Computed values

Q: What does DFT-r2SCAN give for a substitutional Bi impurity at the Sb site (BiSb) (10-fold site) in Au7Sb3 (C2/m) (8.33% Bi doping)?
A: The electronic DOS in a window of about ±0.4 eV centered on the Fermi energy is 0.345 states/eV per atom.

Task: estimate the PET-OMAD-S (machine-learned potential) result for the (10-11) face of hcp metallic silver (P63/mmc) (d_slab = 4.4 Å).
Answer: surface energy 1.09 J m⁻²
Measurements on Ag (Fm-3m) find a mean surface energy of 1.14 J/m² (crystal-vapour).

Q: What does v2-sregTM give for a neutral H vacancy (VH) in beryllium dihydride (I-42d) (48 atoms per supercell)?
A: The net spin magnetisation per cell is 0.998 μ_B and the largest on-site spin moment is 0.179 μ_B.

Task: estimate the MS0 result for Ni substituting for Cu (site 3 of 3) in Mg3IrCu2 (P-3m1) (1 in 12).
Answer: electronic DOS in a window of about ±0.4 eV centered on the Fermi energy 0.348 states/eV per atom

Q: What does DFT-HSE06 give for the neutral S self-interstitial (S_i) in La6GeAs3S2 (P-1) (36 atoms per supercell)?
A: The electronic DOS in a window of about ±0.4 eV centered on the Fermi energy is 0.211 states/eV per atom.

Task: estimate the DFT-PBEsol result for the (100) face of PtRhW (I4mm) (d_slab = 5.5 Å).
Answer: calculated band gap E_g 0.00 eV

Task: estimate the PBEsol+DMFT result for Rh2CoFeAs4 (Cc).
Answer: largest screened d-shell local moment in the paramagnetic phase 0.332 μ_B, max. d-shell μ_inst 1.750 μ_B and quasiparticle mass renormalisation 1.340

Task: estimate the DFT-HSE06 result for the (110) face of Ga3PAs2 (C2221) (d_slab = 10.6 Å).
Answer: surface energy 1.10 J m⁻²

Q: What does DFT-r2SCAN give for In substituting for Au (site 2 of 3) in BaAu12 (C2/m) (1 in 24)?
A: The energy of substitution is -0.44 eV.

Task: estimate the DFT-r2SCAN result for Hg3Cd5Se2Te6 (Pmm2).
Answer: a-axis lattice constant 4.583 Å, b lattice parameter 18.37 Å and unit-cell parameter c 6.414 Å

Q: What does DFT-PBEsol give for a substitutional As impurity at the Si site (AsSi) (next to 3 Ni and 6 Ta) in NiTaSi (P-62m) (16.7% As doping)?
A: The electronic DOS in a window of about ±0.4 eV centered on the Fermi energy is 0.701 states/eV per atom.

Q: What does r2SCAN+D3(BJ)-ATM give for the (11-20) face of B5PAs3Sb (R3m) (d_slab = 5.1 Å) (remark: doubtful: it includes the strain energy of another functional's geometry)?
A: The surface energy is 1.62 J m⁻².